DFT results

With transition-state theory on optB88-vdW//r²SCAN+rVV10, we obtain for the reaction C5H13O3Si* + H2O → C5H14O3Si + OH* at a full inhibitor layer of trimethoxy(propyl)silane (bound by Si(nPr)(OMe)3 + H* → SiC5H13O2* + CH4O; 1.8 per nm²) on TiN(111) covered by a complete O layer continuing the N sublattice, with H on one third of the O atoms (A = 1.62 nm², P = 10 Pa) (remark: r2SCAN+rVV10 missed its lab check on layers' densities and losses; a higher saddle may lie on the way) a log10 of the net rate per site in s⁻¹, ignoring competing reactions (150 °C) of -20.7, a log10 of the net rate per site in s⁻¹, ignoring competing reactions (250 °C) of -16.5, a log10 of the net rate per site in s⁻¹, ignoring competing reactions (350 °C) of -13.6 and a log10 of the net rate per site in s⁻¹, ignoring competing reactions (450 °C) of -11.5.